Ag<sub>4</sub>Zn<sub>5</sub>Ga<sub>2</sub> (space group P2/m)
functional: DFT (r2SCAN)
absorption of a small sphere in water (400 to 700 nm): 9.5 μm²/μm³
absorption of a small sphere in water (700 to 1350 nm): 2.3 μm²/μm³